Computed values

Formula  Symmetry  Theory  Result
Hf4CoBi2  I4/mcm, no. 140  r²SCAN  net spin moment 0.00 μB per atom
Sc6Ir2Al  Immm, no. 71  r²SCAN  calculated band gap 0.00 eV
BiTe2O5Cl  P4/mmm, no. 123  r2SCAN+rVV10  formation energy -1.10 eV per atom
Zr2MoRe3  P63/mmc, no. 194  GGA-PBE  V/N 17.8 A^3/atom